Q: What does PBEsol give for FeB-type YPt (Pnma)?
A: The bulk modulus is 114 GPa.

Q: What does r²SCAN give for barium indium oxide (Ba3In2O6) (I4/mmm) (remark: no self-trapped carrier was found)?
A: The electron self-trapping energy is 0.00 eV.